{"formula": "tetragonal CoPdNi5", "sg": "I4mm", "case": "neutral Pd antisite on the Co site (Pd_Co), 35-atom supercell, elemental reference states", "xc": "MACE-MPA-0 (machine-learned potential)", "formation energy [eV]": 0.2}